| compound | symmetry | method | remark | result |
|---|---|---|---|---|
| Ima2 Ca2Al2O5(110) on I4/mmm SrO2(001) | - | r²SCAN+rVV10 with HSE06 band edges | - | valence band step from the substrate to the film 0.0529 eV; conduction band step from the substrate to the film 0.637 eV |
| trigonal ZrS$_{2}$(0001) on monoclinic V$_{2}$O$_{5}$(001) | - | r²SCAN+rVV10 with HSE06 band edges | - | valence band step from the substrate to the film 2.35 eV; conduction band step from the substrate to the film 1.18 eV |
| TaSi$_{2}$ contact to CdSe(0001) | - | r2SCAN meta-GGA | - | interfacial energy per unit area (γ$_{int}$) 1.55 J/m^2 |
| cubic BaO(100) on top of TiO$_{2}$(112) [I4$_{1}$/amd] | - | r²SCAN+rVV10 | - | work of separation W$_{sep}$ 0.629 J/m^2; shortest film–substrate distance 2.79 Å; interface dipole -1.91 eV |
| R-3m RbYS2(0001) on Fm-3m BaTe(100) | - | r²SCAN+rVV10 with HSE06 band edges | - | valence band step from the substrate to the film 1.57 eV; conduction band step from the substrate to the film 2.75 eV |
| cubic RuAl(110) deposited on cubic KZnF$_{3}$(100) | - | r²SCAN+rVV10 with HSE06 band edges | this method failed a lab check: a barrier's change between two metals on one substrate | Schottky barrier height for electrons 2.61 eV; Schottky barrier height for holes 3.76 eV |
| orthorhombic PtSi(100) deposited on rock-salt MgO(100), lattice match 2 | - | r²SCAN+rVV10 with HSE06 band edges | this method failed a lab check: a barrier's change between two metals on one substrate | Schottky barrier height for electrons 3.12 eV; Schottky barrier height for holes 3.58 eV |
| cubic ZnSe(110) on top of orthorhombic SiS$_{2}$(010), lattice match 4 | - | r²SCAN+rVV10 | - | work of separation W$_{sep}$ 0.201 J/m^2; shortest film–substrate distance 3.06 Å; interface dipole 0.283 eV |
| Li$_{3}$Ga$_{3}$Te$_{2}$S$_{4}$ | I$\bar{4}$2d | r2SCAN meta-GGA | - | shear modulus μ 20 GPa; Young modulus 51 GPa |
| Fm-3m LiCl(100) on P42/mmc PtS(110), fit 3 | - | r²SCAN+rVV10 with HSE06 band edges | - | valence band step from the substrate to the film -3.11 eV; conduction band step from the substrate to the film 3.22 eV |
| tetragonal MoO$_{2}$(100) on top of cubic ZnS(110) | - | r²SCAN+rVV10 | this method failed a lab check: work of separation | work of separation W$_{sep}$ 0.194 J/m^2 |
| cubic HfN(100) on top of tetragonal TiAlN$_{2}$(001) [rock salt (100)] | - | r²SCAN+rVV10 | - | work of separation W$_{sep}$ 1.61 J/m^2; shortest film–substrate distance 2.18 Å; Φ(film) − Φ(substrate) 0.570 eV |